First-principles data

GGA-PBE run on Hf4Ti2C3N3 (Pm), +6.75% shear strain between [001] and [010] finished: ⟨d_NN⟩ = 2.171 angstrom, minimum first-shell distance around C = 2.109 angstrom, longest C–neighbour distance in the first coordination sphere = 2.344 angstrom
GGA-PBEsol run on Ba2HfZrO6 (#123), +2.25% strain along [001], no Poisson relaxation finished: ⟨d_NN⟩ = 2.265 angstrom, minimum first-shell distance around Hf = 2.086 angstrom, longest Hf–neighbour distance in the first coordination sphere = 2.116 angstrom
r²SCAN run on Hg3SnS2Te2 (#123), lattice parameters set to Pb3SnS2Te2 values finished: ⟨d_NN⟩ = 2.902 angstrom, mean bond length between the Hg site and its 6 nearest neighbours = 3.110 angstrom
r²SCAN run on HfTi3O8 (#12), sheared by +3.6% between the [001] and [010] axes finished: ⟨d_NN⟩ = 1.960 angstrom, minimum first-shell distance around Hf = 2.047 angstrom, longest Hf–neighbour distance in the first coordination sphere = 2.070 angstrom